First-principles data

PET-OMAD-S (machine-learned potential) predicts that LuTeH (space group P-6m2) has a K$_{0}$ of 68 GPa.

PET-MAD-S 1.6 (machine-learned potential) gives the neutral point defect V$_{N}$ in BN$_{4}$Zr$_{5}$ (space group I4/m) (30-atom supercell, referenced to the pure elements) an energy of formation of 3.50 eV.

HSE06 gives the (100) face of CrO$_{4}$Pd (space group I4$_{1}$md) (9.5 Å thick layer) a max. atomic spin moment m$_{s}$ of 1.864 Bohr magnetons.

PET-MAD-S 1.6 (machine-learned potential) predicts that the (100) face of CuIr$_{2}$Ta (space group I4/mmm) (5.9 Å thick layer) has a γ$_{surf}$ of 2.89 J m⁻².

SOGGA predicts that the point defect Si$_{Ge}$ in Ge$_{2}$SbSc$_{4}$ (space group I$\bar{4}$2d) (1-in-8 replacement) has a D(E) averaged from about 0.4 eV below to about 0.4 eV above E$_{F}$ of 0.744 states/eV per atom.

PBEsol predicts that the neutral point defect Co$_{Mo}$ (site 1 of 4) in CoMo$_{15}$ (space group Pm$\bar{3}$m) (calculated in a cell of 32 atoms) has an average outward displacement of the defect's nearest neighbors of 0.007 Å and a largest displacement magnitude among host-lattice atoms of 0.047 Å.

BEEF-vdW predicts that the (100) face of Ca$_{2}$InPt$_{2}$ (space group C2/c) (19.3 Å thick layer) has a D(E) averaged from about 0.2 eV below to about 0.2 eV above E$_{F}$ of 0.443 states/eV per atom.

revTPSS predicts that the neutral point defect V$_{Bi}$ in BiMg$_{3}$Rh$_{3}$ (space group R$\bar{3}$m) (calculated in a cell of 28 atoms) has a D(E) averaged from about 0.4 eV below to about 0.4 eV above E$_{F}$ of 0.312 states/eV per atom.

PBEsol gives the neutral point defect V$_{Sb}$ in Cu$_{2}$Pd$_{5}$Sb (space group C2/m) (32-atom supercell, referenced to the pure elements) an energy of formation of 3.10 eV.

MACE-MPA-0 (machine-learned potential) predicts that CdPb$_{4}$Te$_{5}$ (space group C2/m) has a K$_{0}$ of 40 GPa.

Experimentally, C (Fd-3m) has a band gap of 5.5 eV (diamond, 300 K). HSE06 predicts that diamond (C) has a calculated max. energy gap near E$_{F}$ of 5.338 eV and a calculated HOMO-LUMO gap of 5.338 eV.

r2SCAN+D3(BJ) predicts that the neutral point defect V$_{Bi}$ in demicheleite-(I) (BiIS) (calculated in a cell of 24 atoms) has a total spin magnetic moment of the cell of 0.999 Bohr magnetons and a max. atomic spin moment m$_{s}$ of 0.178 Bohr magnetons.

LDA predicts that the (11$\bar{2}$0) face of Ge$_{2}$Pt$_{2}$Zn (space group P$\bar{3}$m1) (8.6 Å thick layer) (remark: doubtful: it includes the strain energy of another functional's geometry) has a γ$_{surf}$ of 0.99 J m⁻².

r2SCAN+SOC predicts that the (11$\bar{2}$0) face of NSc$_{2}$Sn (space group P6$_{3}$/mmc) (6.5 Å thick layer) (remark: doubtful: it includes the strain energy of another functional's geometry) has a γ$_{surf}$ of 1.51 J m⁻².

HSEsol predicts that the (001) face of MoTa$_{5}$W$_{6}$ (space group Immm) (20.3 Å thick layer) has a D(E) averaged from about 0.2 eV below to about 0.2 eV above E$_{F}$ of 0.543 states/eV per atom.

PET-MAD-S 1.6 (machine-learned potential) gives the (11$\bar{2}$0) face of AuGeLa (space group P$\bar{6}$m2) (4.4 Å thick layer) a γ$_{surf}$ of 1.19 J m⁻².